With DFT (r2SCAN), we obtain for orthorhombic LaFe₂SiC [Cmcm] a largest atomic moment of 2.19 μB, a magnetisation of 0.00 T, a size of the spin polarisation at Fermi level of 0.00 % and a lead of parallel spins over the best other order of -153 meV per magnetic atom.

Calculations on monoclinic CuHfSnO₅ [Cc] with r²SCAN+rVV10 (remark: the magnetic order is undecided) yield a largest atomic moment of 0.71 μB, a magnetisation of 0.12 T and a lead of parallel spins over the best other order of 1 meV per magnetic atom.

Calculations on orthorhombic YCo₃Ti₂N₄ [Amm2] with DFT (r2SCAN) (remark: the magnetic order is undecided) yield a largest atomic moment of 2.35 μB, a magnetisation of 0.65 T, a size of the spin polarisation at Fermi level of 55 % and a lead of parallel spins over the best other order of 0.0 meV per magnetic atom.

With r²SCAN+rVV10, we obtain for CrNbRuSe6 [P-1] a largest atomic moment of 2.71 μB, a magnetisation of 0.00 T, a size of the spin polarisation at Fermi level of 0.00 % and a lead of parallel spins over the best other order of -8 meV per magnetic atom.

With DFT (r2SCAN), we obtain for tetragonal Fe₂CuAl₂ [I4/mmm] a largest atomic moment of 2.49 μB, a magnetisation of 0.88 T, a size of the spin polarisation at Fermi level of 13 % and a lead of parallel spins over the best other order of 20 meV per magnetic atom.

Calculations on tetragonal Ti₂MnNi₄Sb₄ [I4̄2m] with r²SCANh (remark: the magnetic order is undecided) yield a largest atomic moment of 4.03 μB, a magnetisation of 0.17 T and a lead of parallel spins over the best other order of 53 meV per magnetic atom.

Calculations on triclinic Sc₂TaS₅ [P1̄] with r²SCAN+rVV10 yield a largest atomic moment of 0.31 μB, a magnetisation of 0.00 T and a lead of parallel spins over the best other order of -38 meV per magnetic atom.

Calculations on tetragonal Co₂N [P4̄m2] with DFT (r2SCAN) yield a largest atomic moment of 1.38 μB, a magnetisation of 1.15 T, a size of the spin polarisation at Fermi level of 79 % and a lead of parallel spins over the best other order of 25 meV per magnetic atom.

With DFT (r2SCAN), we obtain for orthorhombic ErFe₃N₄ [Cmc2₁] (remark: 4f moments left out) a largest atomic moment of 3.35 μB, a magnetisation of 0.00 T and a lead of parallel spins over the best other order of -657 meV per magnetic atom.

Calculations on tetragonal RbMn₂AsTe [I4mm] with r²SCAN+rVV10 yield a largest atomic moment of 4.04 μB, a magnetisation of 0.00 T and a lead of parallel spins over the best other order of -383 meV per magnetic atom.

With DFT (r2SCAN), we obtain for hexagonal ZnRh₂O₅ [P6₃/mmc] (remark: the magnetic order is undecided) a largest atomic moment of 0.24 μB, a magnetisation of 0.06 T, a size of the spin polarisation at Fermi level of 22 % and a lead of parallel spins over the best other order of 0.0 meV per magnetic atom.

With hybrid DFT (HSE06), we obtain for VSiO3 [R-3] a largest atomic moment of 2.12 μB, a magnetisation of 0.00 T and a lead of parallel spins over the best other order of -364 meV per magnetic atom.

With DFT (r2SCAN), we obtain for cubic FeTe₂ [Pa3̄] (remark: the magnetic order is undecided) a largest atomic moment of 3.20 μB, a magnetisation of 0.00 T and a size of the spin polarisation at Fermi level of 0.00 %.

With DFT (r2SCAN), we obtain for TiCr2In [P4mm] a largest atomic moment of 3.03 μB, a magnetisation of 0.04 T and a size of the spin polarisation at Fermi level of 6 %.

With DFT (r2SCAN), we obtain for monoclinic LaFeC₂ [Cc] a largest atomic moment of 1.72 μB, a magnetisation of 0.00 T, a size of the spin polarisation at Fermi level of 0.00 % and a lead of parallel spins over the best other order of -71 meV per magnetic atom.

Calculations on CoTeO4 [I41md] with r²SCAN+U yield a largest atomic moment of 2.58 μB, a magnetisation of 0.00 T, a size of the spin polarisation at Fermi level of 0.00 % and a lead of parallel spins over the best other order of -15 meV per magnetic atom.

Calculations on rhombohedral Ta₂MoFe₆ [R3̄m] with DFT (r2SCAN) yield a largest atomic moment of 2.61 μB, a magnetisation of 1.39 T, a size of the spin polarisation at Fermi level of 22 % and a lead of parallel spins over the best other order of 19 meV per magnetic atom.

With r²SCAN+U+rVV10, we obtain for CoSnF7 [Imma] a largest atomic moment of 3.15 μB, a magnetisation of 0.00 T and a lead of parallel spins over the best other order of -49 meV per magnetic atom.

With DFT (r2SCAN), we obtain for Sr5Ti3Si16N28 [P-43m] a largest atomic moment of 0.49 μB, a magnetisation of 0.04 T, a size of the spin polarisation at Fermi level of 100 % and a lead of parallel spins over the best other order of 15 meV per magnetic atom.

Calculations on tetragonal BaV₂Sb₂ [P4/mbm] with DFT (r2SCAN) yield a largest atomic moment of 2.08 μB, a magnetisation of 0.00 T, a size of the spin polarisation at Fermi level of 0.00 % and a lead of parallel spins over the best other order of -78 meV per magnetic atom.

With r²SCAN+rVV10, we obtain for monoclinic MnSi₂Bi [C2/m] a largest atomic moment of 2.01 μB, a magnetisation of 0.00 T, a size of the spin polarisation at Fermi level of 0.00 % and a lead of parallel spins over the best other order of -27 meV per magnetic atom.

With DFT (r2SCAN), we obtain for rhombohedral HfTi₇MnB₁₈ [R3m] a largest atomic moment of 3.21 μB, a magnetisation of 0.17 T, a size of the spin polarisation at Fermi level of 42 % and a lead of parallel spins over the best other order of 46 meV per magnetic atom.

With DFT (r2SCAN), we obtain for triclinic La₃Th₄Ga₃ [P1̄] a largest atomic moment of 0.03 μB, a magnetisation of 0.01 T and a size of the spin polarisation at Fermi level of 7 %.

With r²SCAN+rVV10, we obtain for triclinic Ti₃S₄F [P1] (remark: the magnetic order is undecided) a largest atomic moment of 0.51 μB, a magnetisation of 0.04 T, a size of the spin polarisation at Fermi level of 11 % and a lead of parallel spins over the best other order of 3 meV per magnetic atom.

With DFT (r2SCAN), we obtain for Ca2HfCrC2N2 [P63/mmc] a largest atomic moment of 1.29 μB, a magnetisation of 0.00 T, a size of the spin polarisation at Fermi level of 0.00 % and a lead of parallel spins over the best other order of -120 meV per magnetic atom.

With DFT (r2SCAN), we obtain for rhombohedral V₆WO₁₂ [R3̄] a largest atomic moment of 1.45 μB, a magnetisation of 0.00 T and a lead of parallel spins over the best other order of -5 meV per magnetic atom.

Calculations on tetragonal YV₅Co₃ [I4/mmm] with DFT (r2SCAN) yield a largest atomic moment of 1.51 μB, a magnetisation of 0.19 T and a size of the spin polarisation at Fermi level of 42 %.

With DFT (r2SCAN), we obtain for orthorhombic V₁₂Fe₅B₂ [Cmmm] a largest atomic moment of 2.62 μB, a magnetisation of 0.08 T and a size of the spin polarisation at Fermi level of 0.00 %.

Calculations on monoclinic MgRu₂O₅ [P2₁/c] with DFT (r2SCAN) yield a largest atomic moment of 0.80 μB, a magnetisation of 0.00 T, a size of the spin polarisation at Fermi level of 0.00 % and a lead of parallel spins over the best other order of -16 meV per magnetic atom.

Calculations on trigonal BiInNbTe₅ [P3] with r²SCAN+rVV10 (remark: the magnetic order is undecided) yield a largest atomic moment of 0.34 μB, a magnetisation of 0.02 T, a size of the spin polarisation at Fermi level of 3 % and a lead of parallel spins over the best other order of 0.0 meV per magnetic atom.

With DFT (PBEsol), we obtain for tetragonal V₇Mn₅C₄ [P4/mmm] a largest atomic moment of 0.73 μB, a magnetisation of 0.16 T and a size of the spin polarisation at Fermi level of 46 %.

Calculations on triclinic Ti₄Te₅ [P1̄] with r²SCAN+rVV10 (remark: the magnetic order is undecided) yield a largest atomic moment of 1.24 μB, a magnetisation of 0.21 T and a size of the spin polarisation at Fermi level of 80 %.